Computed values

DFT (r2SCAN) run on CaCuAl (P-62m) finished: wavelength at the reflectance minimum = 420 nm, minimum reflectance of the dip = 44 %
DFT (r2SCAN) run on CrMnIrGa (F-43m) finished: wavelength at the reflectance minimum = 480 nm, minimum reflectance of the dip = 40 %
DFT (r2SCAN) run on Ba2InGa4Sn3 (P-4m2) finished: wavelength at the reflectance minimum = 700 nm, minimum reflectance of the dip = 55 %
DFT (r2SCAN) run on CrFe7 (Fm-3m) finished: wavelength at the reflectance minimum = 600 nm, minimum reflectance of the dip = 57 %
DFT (r2SCAN) run on LaRh2GeSi (I4mm) finished: wavelength at the reflectance minimum = 530 nm, minimum reflectance of the dip = 41 %
DFT (r2SCAN) run on Ba2SrPd4Sn3 (P-4m2) finished: wavelength at the reflectance minimum = 520 nm, minimum reflectance of the dip = 33 %
DFT (r2SCAN) run on YbNiCu4 (F-43m) finished: wavelength at the reflectance minimum = 720 nm, minimum reflectance of the dip = 59 %
DFT (r2SCAN) run on CoRhPd2As2 (P-4m2) finished: wavelength at the reflectance minimum = 440 nm, minimum reflectance of the dip = 44 %
DFT (r2SCAN) run on V3Mo2Rh (P4/mmm) finished: wavelength at the reflectance minimum = 450 nm, minimum reflectance of the dip = 57 %
DFT (r2SCAN) run on La5Ag (P4/mmm) finished: wavelength at the reflectance minimum = 600 nm, minimum reflectance of the dip = 61 %
DFT (r2SCAN) run on Hf2Be2Tl (Cmmm) finished: wavelength at the reflectance minimum = 560 nm, minimum reflectance of the dip = 47 %
DFT (r2SCAN) run on Zr2MoAl3 (R-3m) finished: wavelength at the reflectance minimum = 500 nm, minimum reflectance of the dip = 48 %